Calculations on the (001) surface of LaFe2Si2 in I4/mmm with PET-MAD yield a transition-state energy for splitting NH3 by a learned potential, which relaxed the structures of 0.12 eV, an adsorption energy of whole NH3 by a learned potential, which relaxed the structures of -0.85 eV and an energy of NH3's fragments side by side by a learned potential, which relaxed the structures of -0.44 eV. Calculations on the (111) face of AuLi₂Na in Fm-3m with PET-MAD yield a transition-state energy for splitting NH3 by a learned potential, which relaxed the structures of 0.68 eV, an adsorption energy of whole NH3 by a learned potential, which relaxed the structures of -0.58 eV and an energy of NH3's fragments side by side by a learned potential, which relaxed the structures of -0.88 eV. Calculations on the (001) face of Co₂YSi₂ in I4/mmm with PET-MAD yield a transition-state energy for splitting NH3 by a learned potential, which relaxed the structures of -0.04 eV, an adsorption energy of whole NH3 by a learned potential, which relaxed the structures of -0.94 eV and an energy of NH3's fragments side by side by a learned potential, which relaxed the structures of -0.90 eV. Calculations on the (001) face of ZrLaSb in I4/mmm with PET-MAD yield a transition-state energy for splitting NH3 by a learned potential, which relaxed the structures of 0.50 eV, an adsorption energy of whole NH3 by a learned potential, which relaxed the structures of -0.64 eV and an energy of NH3's fragments side by side by a learned potential, which relaxed the structures of -0.71 eV. With PET-MAD, we obtain for the (001) face of TiZrAs in I4/mmm a transition-state energy for splitting NH3 by a learned potential, which relaxed the structures of 0.19 eV, an adsorption energy of whole NH3 by a learned potential, which relaxed the structures of -0.87 eV and an energy of NH3's fragments side by side by a learned potential, which relaxed the structures of -1.82 eV. With PET-MAD, we obtain for the (10-10) surface of LaNi3Zn2 in P6/mmm a transition-state energy for splitting NH3 by a learned potential, which relaxed the structures of -0.42 eV, an adsorption energy of whole NH3 by a learned potential, which relaxed the structures of -0.77 eV and an energy of NH3's fragments side by side by a learned potential, which relaxed the structures of -2.42 eV. With PET-MAD, we obtain for the (10-10) surface of SrNi3Zn2 in P6/mmm a transition-state energy for splitting NH3 by a learned potential, which relaxed the structures of -0.82 eV, an adsorption energy of whole NH3 by a learned potential, which relaxed the structures of -1.27 eV and an energy of NH3's fragments side by side by a learned potential, which relaxed the structures of -1.78 eV.